DFT results

Compound  Symmetry  Case  Theory  Result
ordered Ti2Ga0.5In0.5  P-6m2  -  DFT-PBEsol  average DOS within approximately ±0.2 eV of the Fermi level 1.196 states/eV per atom; G_VRH 60.11 GPa; modulus of elasticity (Hill average) 154.9 GPa; c11 210.4 GPa; c12 113.8 GPa; c13 55.42 GPa
AuCl6Zr  P-1  (010) biaxial strain, ε = -3%  optB88-vdW  average DOS within approximately ±0.2 eV of the Fermi level 0.571 states/eV per atom; E_strained − E_unstrained 9.976 meV per atom; ⟨σ∥⟩ (tension positive) -2.214 GPa